With r2SCAN, we obtain for the amorphous SiO2/largely crystalline HfO2 stack with an B–In oxide layer, 50% B and 50% In (remark: a learned potential made the glass) a ΔV_th of -0.071 V, a thickness added by the inserted layer of 2.265 Å and an energy relative to the crystalline oxide, normalised per cation of 0.216 eV.

With r2SCAN, we obtain for the amorphous SiO2/largely crystalline HfO2 stack with an Lu–Ca oxide layer, 75% Lu and 25% Ca (remark: a learned potential made the glass) a ΔV_th of -0.442 V, a thickness added by the inserted layer of 2.326 Å and an energy relative to the crystalline oxide, normalised per cation of -0.070 eV.